crystal; space group; functional; result
AgBiPtTe3; Pnma, orthorhombic; r2SCAN+rVV10; "average Bader charge of Ag 0.11 e; average Bader charge of Bi 0.71 e; average Bader charge of Pt -0.57 e; average Bader charge of Te -0.09 e"
Ba7H12I2; P-6, hexagonal; DFT-HSE06; "calculated minimum vertical gap between the valence and conduction bands 4.19 eV; calculated electronic band gap E_g with SOC included 3.97 eV; calculated spin-orbit-corrected direct band-gap energy 4.10 eV"